[r2SCAN+rVV10] monolayer boron phosphide on a polar monolayer of α-In2Se3-type Ga2S3, 2×2 on √3×√3 cells, rotated by 30°, the polar layer strained to fit (remark: not checked against measurements): biaxial strain of the α-In2Se3-type Ga2S3 layer = 2.81 %, magnitude of the electrostatic potential step across a lone α-In2Se3-type Ga2S3 layer on this lattice = 1.507 V, biaxial strain of the boron phosphide layer = 0.00 %